First-principles data

Task: estimate the r²SCAN+rVV10 result for a Cl atom (in Cl2Sb; bonded to Sb; one of 2 alike) of the adsorbed product of the step O-H* + SbCl3 → O-SbCl2* + HCl on α-cristobalite SiO2(101) surface with 4.9 single silanol groups per nm² (adsorbate coverage of 0.61 per nm²) (remark: the product may have lower forms).
Answer: Cl–Sb bond length 2.36 Å and z − z(top heavy atom of the adsorbate-free surface) 2.3 Å